We ran r2SCAN0 on tetragonal Sr2CaGaN3 (strontium calcium gallium nitride) (P4/mmm, No. 123) (applied [110]–[001] shear of +5.4%) and found that its calculated bandgap is 1.3 eV.
When ottemannite (tin sesquisulfide) (Pnma, No. 62) (ε = +1.5% along [010], all other strain components zero) is calculated with GGA-PBEsol, the calculated lowest direct band-gap energy E_dir is 0.450 eV.
When tetragonal MgY2SiO6 (I4/m, No. 87) is calculated with GGA-PBEsol, the static dielectric constant ε_0 is 27.
When Zn4SeSPo2 (I-4) (+1% uniaxial strain along [110]) is calculated with r²SCAN, the average volume per atom is 26 Å3/atom.